Computed values

orthorhombic ZrPdSi (Pnma), zinc-for-palladium substitution (Zn_Pd), 1 out of 8
functional: r²SCAN
energy of substitution: 1.49 eV